First-principles data

Within RPBE//rev-vdW-DF2, the reaction Ru(MeCp)2* → Ru(MeCp)* + (MeCp)* on Ru(0001) precovered with 1.3 (MeCp) per nm² (simulation cell of 1.59 nm² in the surface plane) (remark: DFT didn't follow the whole path) is found to have an energy of the transition state relative to the gas-phase reactant of 2.58 eV.

Within transition-state theory on HSE06-D3(BJ)//r²SCAN+rVV10 with a ωB97M-V cluster correction, the etch step (*Ge)(*GeH)2GeF + H2O(g) → (*GeH)2GeF(OH) + *GeH (H2O breaking the Ge-Ge back bond) on Ge(110) surface with each topmost Ge atom bonded to one H atom (periodic slab with a lateral area of 1.36 nm²) (remark: r2SCAN+rVV10 missed its lab check on barriers) is found to have a log10 of the rate of crossing the barrier in s⁻¹ (from the gas at 1 Torr, per free site, 25 °C) of -18.7, a log10 of the rate of crossing the barrier in s⁻¹ (from the gas at 1 Torr, per free site, 250 °C) of -9.7, a log10 of the rate of crossing the barrier in s⁻¹ (from the gas at 1 Torr, per free site, 600 °C) of -4.7, a log10 of the rate constant of crossing the barrier in s⁻¹ (from the adsorbed state, 25 °C) of -13.5 and a log10 of the rate constant of crossing the barrier in s⁻¹ (from the adsorbed state, 250 °C) of -3.0.

Within r²SCAN with HSE06 band edges + a hydrogenic model with r²SCAN's band mass, Si incorporated on the Ga sublattice (SiGa) in Ga3AlP4 (P-43m) (alloy with an ordered atomic arrangement) (remark: this method missed its lab check) is found to have a transition level above valence band (+1/0) of 2.25 eV and a transition level below conduction band (+1/0) of 0.04 eV.

Within r²SCAN on r²SCAN+rVV10 geometries, a C atom (in C4H10AlO; bonded to 3 H and Al) of the adsorbed product of the step AlMe2(OiPr) → AlMe(OiPr)* + Me* on bare Cu(111) (coverage 1.14 per nm²) (remark: the product may have lower forms) is found to have a Bader charge of C (ground state) of -0.75 e.

Within transition-state theory with Eckart tunneling on ωB97M-V//ωB97X-D3(BJ), the gas-phase reaction of IrH(CO)3 with CH3OH giving the oxidative-addition product IrH2(CH3O)(CO)3 (remark: this method missed its lab check on rates; may be far slower at low pressure) is found to have a log10 of the rate constant in cm³ molecule⁻¹ s⁻¹ (100 °C, high-pressure limit) of -31.8, a log10 of the rate constant in cm³ molecule⁻¹ s⁻¹ (200 °C, high-pressure limit) of -28.3, a log10 of the rate constant in cm³ molecule⁻¹ s⁻¹ (300 °C, high-pressure limit) of -25.9 and a log10 of the rate constant in cm³ molecule⁻¹ s⁻¹ (400 °C, high-pressure limit) of -24.2.

Within PBEsol, Si diffusion along the coincidence interface of Al(111) with Ti-terminated TiN(111) (matched at 13:12 surface cells, rotated by 16.1°, TiN strained by -1.7% and -1.7%) (remark: the same calculation in r2SCAN missed its lab check; an idealized interface) is found to have a migration barrier of the pair of substitutional Si and a vacancy on Al sites (along [-101]) of 0.83 eV and a migration barrier of the pair of substitutional Si and a vacancy on Al sites (along [1-21]) of 0.83 eV.

Within PBEsol, the band of the antisymmetric Si-O stretch of O bonded to two Si (one mode per cell) at the reacting site before the step O-SiMe3* + SiH2Cl2 → O-SiH2Cl* + SiMe3Cl (earlier: SiMe3(NMe2) binds at O-H and loses NMe2 as HNMe2) on hydroxylated (101) face of α-cristobalite SiO2 with 4.9 OH nm⁻² present as single silanols (lateral cell size 1.6 nm²) (remark: such values missed their lab check in r2SCAN+rVV10) is found to have a harmonic wavenumber of 1055 cm-1.

Within r²SCAN on HSE06 geometries, Pd incorporated on the Al sublattice (PdAl) in wurtzite aluminium nitride (charge +1, spin 1, about C3v symmetry, nucleus: Al with 4 N at 1.87 to 1.89 Å, 3.18 Å from the atom with the most spin, mean of 6 alike) is found to have a quadrupole coupling eQVzz/h of ²⁷Al of -2.50 MHz and a net spin on the atom (in its Voronoi cell) of 0.009 electrons.

Within r²SCAN on HSE06 geometries, the complex formed by an O vacancy defect and Sc incorporated on the Mg sublattice (VO–ScMg) in rock-salt magnesium monoxide (charge 0, spin 1/2, about C2v symmetry, nucleus: O with 5 Mg at 2.07 to 2.11 Å and 1 Sc at 2.25 Å, 2.25 Å from the atom with the most spin) (remark: in a test radical the isotropic part was over 25% off the all-electron value) is found to have an isotropic ¹⁷O hyperfine coupling a of -2.02 MHz and an axial ¹⁷O hyperfine coupling b (A∥ = a + 2b) of -1.62 MHz.

Within rev-vdW-DF2//r²SCAN+rVV10, the etch step (*Ge)GeCl3 + *Si-Cl → *Ge-*Si + GeCl4(g), where the two that stay were already bonded before the step (GeCl4 leaving, with a neighbour's Cl; once the site has reacted with 2 HCl) on chlorine-passivated Si0.5Ge0.5(100)-2×1 surface with a single Cl bonded to every dimer atom (site: Ge, initial bonds (Å): Cl 2.15, Cl 2.15, Cl 2.16, Ge 2.49, bond broken: 2.49 Å, cell area: 1.22 nm²) (remark: r2SCAN+rVV10 missed its lab check on barriers; includes the strain of a crowded layer; one random arrangement of the alloy) is found to have an activation barrier of 1.28 eV.

Interstitial H (H_i) in rock-salt lead monoselenide was studied in HSE06 (remark: a charge may not be stable; a further charge may be stable; this method missed its lab check), where its highest stable charge equals 1 e and its lowest stable charge equals -1 e.

A Cl atom (bonded to 2 Hf of the surface) of reacted SiCl4 (split into Cl3Si (on O) and Cl (on Hf)) on F/a-HfO2 at 6.7 F atoms nm⁻² (surface coverage 0.84 nm⁻²) was studied in r²SCAN ΔSCF on r²SCAN+rVV10 geometries (remark: not checked against measurements; one small patch, and a learned potential made the glass; the surface is metastable, as it has a lower form; other products may be lower), where its core-level Cl 2p3/2 binding-energy shift (relative to Cl bonded to Si in gaseous SiCl4) equals -2.82 eV, its initial-state part of the Cl 2p3/2 shift (relative to Cl bonded to Si in gaseous SiCl4) equals -1.40 eV and its final-state (screening) part of the Cl 2p3/2 shift (relative to Cl bonded to Si in gaseous SiCl4) equals -1.42 eV.

Within DD-PBE0 on HSE06 geometries, N on As's site next to interstitial H in zinc-blende GaAs (F-43m) (charge 0, spin 1/2, about C3v symmetry, nucleus: As with 4 Ga at 2.43 to 2.45 Å, 2.43 Å from the atom with the most spin, mean of 3 alike) is found to have a quadrupole coupling eQVzz/h of ⁷⁵As of 8.86 MHz and a net spin on the atom (in its Voronoi cell) of 0.050 electrons.

Within rev-vdW-DF2, an adatom of Nb on free-standing monolayer 2H-WSe2 (remark: the same atoms are lower as another defect; not checked against measurements) is found to have a binding energy of the free neutral atom to the sheet (positive if bound) of 2.02 eV.

A Ga atom (bonded to 5 O; 2.49 Å from the defect) at an O vacancy holding two H (charge +2; as one H on metal and a hydroxyl; the missing O was bonded to 2 In and 2 Ga; nearest metals Ga at 1.7 Å, In at 2.3 Å, In at 2.4 Å, Ga at 2.6 Å and In at 3.5 Å) in a-InGaZnO (In:Ga:Zn = 3:2:1) was studied in r2SCAN (remark: not checked against measurements; a learned potential made the glass; without the cell's charged background, about 0.2 eV higher per unit of positive charge; with the core hole its sign may differ), where its initial-state Ga 1s binding-energy shift (relative to its element's mean in the defect-free film) equals -0.02 eV and its initial-state Ga 1s binding-energy shift (relative to the same atom without the defect) equals 0.41 eV.

Within RPBE//r²SCAN+rVV10, the removal of one surface atom as Au(g) on gold (100) surface, bare before adsorption, with 5.9 × 10¹⁴ I atoms/cm² adsorbed (lateral cell area of 1.34 nm²) (remark: not checked against measurements; an upper bound) is found to have a removal energy (at the easiest site found, with any ligands taken from the surface) of 2.56 eV.

The complex formed by a N vacancy defect and C incorporated on the N sublattice (VN–CN) in beta-trisilicon tetranitride (N sites with 3 Si ligands, mean bond length 1.74 Å, and 3 Si ligands, mean bond length 1.74 Å, net spin moment 1 μB when the charge is -1 and 0 μB when it is -2, metastable geometry at charge -1) was studied in DD-r²SCAN (remark: the pair isn't bound at some charges; such values missed their lab check), where its vertical emission energy if radiative (electron capture at charge -1) equals 1.66 eV, its vertical photoionization energy (electron release from charge -2) equals 3.73 eV, its vertical emission energy if radiative (hole capture at charge -2) equals 3.22 eV and its vertical photoionization energy (hole release from charge -1) equals 5.29 eV.

Within LAK on r²SCAN geometries, a Ga atom (bonded to 5 O; 3.07 Å from the defect) at interstitial H (charge +1; as a hydroxyl; nearest metals Ga at 2.4 Å, Ga at 2.4 Å, Ga at 2.8 Å, Ga at 3.0 Å and Ga at 3.1 Å) in amorphous Ga-Zn oxide (Ga:Zn = 5:1) (remark: such values missed their lab check; a learned potential made the glass) is found to have a quadrupole coupling C_Q of ⁷¹Ga of 8.7 MHz.

Within one-shot HSE06 on r²SCAN+rVV10 orbitals and geometries, a free-standing (0001) film of 6 cation layers cut from hexagonal (P-3m1) La2O3 (indexed on a 3.9 × 3.9 × 6.1 Å cell, 2×2 cell, bare, doped with 1 Y for La per 53 Å² cell, dopants in the middle layers) (remark: not checked against measurements) is found to have a solution energy (taking up bixbyite Y2O3 and giving off hexagonal La2O3) of 0.455 eV per Y.

Within transition-state theory with Eckart tunneling on ωB97M-V//ωB97X-D3(BJ), the addition channel of the gas-phase MoOCl3 + HI reaction leading to Mo(OH)Cl3I (remark: not checked against measurements; may be far slower at low pressure) is found to have a log10 of the reaction probability per collision (100 °C, high-pressure limit) of -12.6, a log10 of the reaction probability per collision (200 °C, high-pressure limit) of -11.0, a log10 of the reaction probability per collision (300 °C, high-pressure limit) of -9.9 and a log10 of the reaction probability per collision (400 °C, high-pressure limit) of -9.1.

amorphous Mo72Si18O10 (melt-quenched) was studied in PBEsol (remark: a learned potential made the glass), where its shortest distance from O to the nearest O equals 2.36 Å, its shortest distance from O to the nearest Si equals 2.14 Å, its shortest distance from O to the nearest Mo equals 1.98 Å, its shortest distance from Si to the nearest Si equals 2.42 Å, its shortest distance from Si to the nearest Mo equals 2.38 Å and its shortest distance from Mo to the nearest Mo equals 2.38 Å.

Within r²SCAN+rVV10, ZrO2, polar orthorhombic Pca21 structure, O sublattice 3.12% vacant with no charge compensation ((111) film, in-plane strain +2% (biaxial), Zr32O62 cell, uniform P → −P via Pbcm, O ions crossing cation planes) is found to have a mean travel of the anions relative to the cations of 0.753 Å and an effective charge of an anion over its travel of -2.03 e.

A surface Ga atom (bonded to 3 O, and to 2 F of the adsorbate; 1.5 Å below the adsorbate-free surface's top heavy atom) beside reacted MoF6 (split into F5MoO (with O from the slab, on Ga) and F (on Ga)) on (010)-oriented β-Ga2O3 with a hydroxylated surface (terminal OH: 5.8 × 10¹⁴ cm⁻², bridging OH: 5.8 × 10¹⁴ cm⁻²) (surface coverage 0.73 nm⁻²) was studied in r²SCAN+rVV10 (remark: other products may be lower), where its shortest bond length Ga-O equals 1.83 Å, its longest bond length Ga-O equals 1.90 Å, its shortest bond length Ga-F (to the adsorbate) equals 1.83 Å and its longest bond length Ga-F (to the adsorbate) equals 2.10 Å.

Within harmonic transition-state theory on rev-vdW-DF2, O2_ads → 2 O_ads on Rh(211) (preadsorbed acac, 1.7 nm⁻²) (1.78 nm² cell, acac: acetylacetonate) (remark: this method missed its lab check on clean surfaces' barriers) is found to have a log10 of the backward rate constant in s⁻¹ (300 °C, per site at unit coverages) of -9.7.

*Ni(CO)4 decomposition to *Ni(CO)3 + *CO over the Si-terminated (111) facet of NiSi2 already covered by 15.6 Ni adatoms per nm² (simulation cell of 1.15 nm² in the surface plane) was studied in rev-vdW-DF2 (remark: this method missed its lab check on clean surfaces' barriers; the saddle is mainly another motion than the bond's breaking), where its reverse activation barrier from the separately adsorbed products equals 2.86 eV and its energy of the transition state relative to the gas-phase reactant equals -1.04 eV.

An O atom (bonded to 2 Ga and 2 Zn; 3.04 Å from the defect) at an O vacancy holding one H (charge +1; as H on metal; the missing O was bonded to 2 Ga and 1 Zn; nearest metals Zn at 1.9 Å, Ga at 2.0 Å, Ga at 2.4 Å, Zn at 3.2 Å and Ga at 3.3 Å) in amorphous Ga-Zn-O with Ga:Zn = 1:2 was studied in r2SCAN (remark: such values missed their lab check; a learned potential made the glass; the sign means little, as η is near 1), where its quadrupole coupling C_Q of ¹⁷O equals -2.05 MHz and its field-gradient asymmetry η equals 0.94.

The reaction Si-O + HCl → Si-Cl + H-O of one molecule with one Si-O bond in vitreous Al2SiO5 (one typical bond, r = 1.61 Å, θ(Si–O–Si) = 144°, nearest neighbors of attacked Si: 4 O, of leaving O: 2 Si) was studied in r²SCAN+rVV10 (remark: this method missed its lab check on reaction energies; a learned potential made the glass; other bonds change too; the search is unsure in glasses with a metal; includes a lasting rearrangement of the glass), where its reaction energy (from the free gas and the empty glass, negative if favourable) equals 1.97 eV.

the gas-phase dissociative ionization e⁻ + CrO2Et2 → Cr(O)Et2 + O⁺ + 2 e⁻ was studied in PBE0-D3(BJ)//ωB97X-D3(BJ) (remark: not checked against measurements; the double hybrid and the other functionals disagree), where its thermochemical threshold energy at 0 K equals 18.75 eV.

Within HSE06 on r²SCAN geometries, an O atom (bonded to 1 In and 2 Ga; 3.46 Å from the defect) at interstitial H (charge -1; as a hydroxyl; nearest metals Ga at 2.3 Å, Ga at 2.7 Å, Ga at 2.7 Å, Ga at 2.7 Å and In at 2.8 Å) in amorphous In-Ga-O with In:Ga = 1:5 (remark: such values missed their lab check; a learned potential made the glass; metals trap two of the electrons, and in HSE06 such forms are almost never as stable as charge +1; includes a lasting rearrangement of the glass) is found to have a quadrupole coupling C_Q of ¹⁷O of 6.29 MHz.

Within ωB97M-V//ωB97X-D3(BJ), the gas-phase dissociation Co(CO)2(NO)(NMe3)⁺ → Co(CO)2(NMe3)⁺ + NO (remark: not checked against measurements; spin-contaminated) is found to have a dissociation energy at 0 K of 0.78 eV.

Within PBEsol on HSE06 geometries, Au incorporated on the Si sublattice (AuSi) in 3C-carborundum (F-43m) (3C polytype, charge +1, spin 1, about C1 symmetry, nucleus: Au with 4 C at 2.10 to 2.12 Å, part of the defect, 2.12 Å from the atom with the most spin) (remark: the ground state is unsure) is found to have a net spin on the atom (in its Voronoi cell) of 0.345 electrons.

gaseous Si(CH2tBu)F3 (name: trifluoro(neopentyl)silane) was studied in G0W0@ωB97X-D3(BJ)//ωB97X-D3(BJ), where its binding energy of occupied level 1 (counted from the highest, with levels of like energy grouped) equals 11.6 eV, its binding energy of occupied level 2 (counted from the highest, with levels of like energy grouped) equals 12.1 eV, its binding energy of occupied level 3 (counted from the highest, with levels of like energy grouped) equals 13.0 eV, its binding energy of occupied level 4 (counted from the highest, with levels of like energy grouped) equals 13.5 eV, its binding energy of occupied level 5 (counted from the highest, with levels of like energy grouped) equals 14.3 eV and its binding energy of occupied level 6 (counted from the highest, with levels of like energy grouped) equals 14.6 eV.